Calculated properties

compound & case & functional & remark & result \\
\hline
Pd2Ga on CdZnTe2(110) & - & r2SCAN with HSE06 band edges & this method failed its lab check & Schottky barrier Φ$_n$ 0.59 eV; Schottky barrier Φ$_p$ 0.89 eV \\
Be in place of Al or Ga at the interface of Al0.25Ga0.75N on GaN(0001) & 2.85×10¹⁴ per cm² & hybrid DFT (HSE06) & - & energy for Ga-site substitution in the GaN interior with respect to the main interfacial site 0.00 eV; relative energy (substituting for Ga in atomic layer 3 of GaN, vs. main interface site) 0.00 eV; energy at the Al site in the second atomic layer of Al$_{0.25}$Ga$_{0.75}$N relative to the main interface site 0.00 eV; energy for Al-site substitution in the Al$_{0.25}$Ga$_{0.75}$N interior with respect to the main interfacial site 0.03 eV \\